Computed values

[PBEsol] tetragonal (P42/nmc) Hf0.5Zr0.5O2 with Gd on 12.5% of the cation sites and Ta on 12.5% of the cation sites, stress-free, one quasi-random Hf12Zr12Gd4Ta4O64 cell (remark: not checked against measurements; the tetragonal cell is distorted, and is tetragonal only on average): mean optical permittivity = 5.35